Calculated properties

## SrMg$_{2}$F$_{6}$ (P-3m1, #164)
DFT (PBEsol) results
orientationally averaged effective hole mass (harmonic average): 3.086 m_0

## Zn$_{2}$SnGeO$_{6}$ (R3, #146)
mBJ results
remark: doubtful
orientationally averaged effective hole mass (harmonic average): 2.848 m_0

## Ba3SnS5 (I4/mcm), +3% biaxial strain in the (001) plane
DFT (PBEsol) results
orientationally averaged effective hole mass (harmonic average): 0.713 m_0
energy relative to the unstrained structure: 7.349 meV per atom
⟨σ$_{∥}$⟩ (tension positive): 1.372 GPa

## In$_{4}$Se$_{3}$S (P3m1, #156)
DFT-LDA results
remark: doubtful: the gap is so narrow that the bands may be inverted
orientationally averaged effective hole mass (harmonic average): 0.104 m_0

## HfZr$_{2}$SiO$_{8}$ (I-4, #82), pressure: 20 GPa
DFT (PBE) results
orientationally averaged effective hole mass (harmonic average): 1.944 m_0

## γ-tungstic oxide
DFT-LDA results
orientationally averaged effective hole mass (harmonic average): 1.959 m_0

## Ga$_{4}$AlP$_{2}$As$_{3}$ (R3m, #160), (0001) plane strained biaxially by +1%
DFT-LDA results
orientationally averaged effective hole mass (harmonic average): 0.144 m_0
energy relative to the unstrained structure: 2.334 meV per atom
⟨σ$_{∥}$⟩ (tension positive): 1.783 GPa

## Al$_{8}$AsPSb$_{6}$ (Amm2, #38), +5.4% shear deformation between [001] and [100]
DFT (PBEsol) results
remark: doubtful
orientationally averaged effective hole mass (harmonic average): 0.190 m_0

## SrCaTe$_{2}$ (P4/mmm, #123)
WC results
orientationally averaged effective hole mass (harmonic average): 0.323 m_0

## MgLa$_{2}$TiO$_{6}$ (P2$_{1}$/c, #14), +0.75% shear deformation between [010] and [100]
DFT-LDA results
remark: doubtful
orientationally averaged effective hole mass (harmonic average): 1.151 m_0

## Mo$_{4}$S$_{3}$Se$_{4}$Te (Pm, #6)
DFT-LDA results
orientationally averaged effective hole mass (harmonic average): 0.878 m_0

## RbGaO$_{2}$ (Fd-3m, #227)
r2SCAN meta-GGA results
remark: doubtful
orientationally averaged effective hole mass (harmonic average): 2.735 m_0

## arsenic(III) iodide (R-3, #148), pressure: 1.5 GPa
rev-vdW-DF2 results
orientationally averaged effective hole mass (harmonic average): 0.752 m_0

## Cs3KRb2Cl3Br3 (Cmm2), +1.2% (010) biaxial strain
r2SCAN meta-GGA results
remark: doubtful
orientationally averaged effective hole mass (harmonic average): 1.718 m_0

## HfSi$_{2}$O$_{6}$ (C222, #21), +3.6% shear deformation between [100] and [001]
GLLB-SC results
remark: doubtful
orientationally averaged effective hole mass (harmonic average): 3.501 m_0

## CdZnTiSe4 (I-4)
GLLB-SC results
orientationally averaged effective hole mass (harmonic average): 0.817 m_0

## hexagonal lanthanum(III) oxide, uniaxial strain ε = +2% along [1-100]
DFT (PBE) results
remark: doubtful
orientationally averaged effective hole mass (harmonic average): 1.682 m_0

## magnesium metatitanate (I4/mcm, #140)
DFT-LDA results
remark: doubtful
orientationally averaged effective hole mass (harmonic average): 0.713 m_0

## HfWO$_{5}$ (Pm, #6), +1.2% shear deformation between [010] and [001]
DFT (PBEsol) results
orientationally averaged effective hole mass (harmonic average): 2.157 m_0
energy relative to the unstrained structure: 0.244 meV per atom
σ$_{shear}$: 0.543 GPa

## SrO2 (I4/mmm)
optB88-vdW results
orientationally averaged effective hole mass (harmonic average): 2.557 m_0

## CdZnF4, sheet
PW91 results
remark: doubtful
orientationally averaged effective hole mass (harmonic average): 2.135 m_0

## Mg$_{2}$Zn$_{3}$O$_{5}$ (R3m, #160), pressure: 4 GPa
DFT (PBE) results
orientationally averaged effective hole mass (harmonic average): 0.835 m_0

## cubic perovskite calcium hafnate (Pm-3m, #221), pressure: 4 GPa
DFT (PBE) results
remark: doubtful
orientationally averaged effective hole mass (harmonic average): 1.290 m_0

## GeSi2O6 (C2), +1.5% biaxial strain in the (100) plane, other dimensions held
DFT (PBE) results
remark: doubtful
orientationally averaged effective hole mass (harmonic average): 3.691 m_0